DFT results

stack of α-In2Se3 (fourfold side down), α-In2Se3 (fourfold side down) and α-In2Se3 (fourfold side up) (bottom to top) in AbBcA CaAbC BaCcB stacking, site order: bottom to top, uppercase = anion
functional: optB86b-vdW
remark: not checked against measurements; rough, as the gap is nearly or fully closed
valence band maximum relative to the vacuum above: -5.190 eV
conduction band minimum relative to the vacuum above: -5.237 eV

wurtzite gallium nitride, antisite Ga on the N sublattice (Ga_N), charge +3, spin 1/2, about Cs symmetry, nucleus: Ga with 3 N at 1.85 to 1.99 Å and 1 Ga at 2.39 Å, 2.39 Å from the atom with the most spin, mean of 2 alike
functional: r2SCAN on HSE06 geometries
remark: this charge is never the stable one; the isotropic part lacks core polarization; in a test radical the isotropic part was over 25% off the all-electron value
isotropic ⁶⁹Ga hyperfine coupling a: 56.4 MHz
axial ⁶⁹Ga hyperfine coupling b (A∥ = a + 2b): 17.9 MHz